Compound	Space group	Case	Theory	Remark	Result
In0.25Al0.4375Ga0.3125N/In0.1875Al0.1875Ga0.625N on GaN(0001)	-	-	HSE06 + spin-orbit coupling	this method failed a lab check: barrier for holes	valence band lineup (In0.25Al0.4375Ga0.3125N measured from In0.1875Al0.1875Ga0.625N) -0.139 eV
Ga2 Ir1 La1 Pt1	P4/nmm	-	r²SCAN	-	Ir NQCC (absolute value) 463 MHz; highest zero-field quadrupole resonance frequency of the Ir nuclei 232 MHz; zz component of the Pt electric-field-gradient tensor in its principal axis system -7.75 ×10²¹ V/m²; EFG asymmetry (Pt) 0.00
Ba1 F6 Ti1	R-3m	Al substitutional on Ti (Al_Ti), in the growth regime where the defect forms most readily	r²SCAN with HSE06 band edges	further charges may be stable	formation energy with the Fermi level at midgap 0.09 eV
Ga1 La3 O6	Cmc21	Ga self-interstitial (Ga_i)	HSE	further charges may be stable	(2−/3−) level relative to the valence band maximum 4.68 eV; (2−/3−) level's depth below the conduction band minimum 0.80 eV
Au1 Ca1 La1 Se3	Cmcm	-	r²SCAN+rVV10	-	zz component of the Au electric-field-gradient tensor in its principal axis system 10.9 ×10²¹ V/m²; EFG asymmetry (Au) 0.81; Au NQCC (absolute value) 144 MHz; highest zero-field quadrupole resonance frequency of the Au nuclei 79.7 MHz
Ir1 O6 Rb5	C2/m	-	r²SCAN	-	quadratic spin-wave dispersion coefficient 151 meV Å²; exchange stiffness A 0.53 pJ/m
Ga2 In1 N3	Cmc21	-	r²SCAN	-	NLO coefficient d_powder 1.65 pm/V
O4 Ta1 V1	P2/c	-	r²SCAN + spin-orbit coupling	-	orbital moment of V with magnetisation in the [1 0 0.65] direction -0.044 Bohr magnetons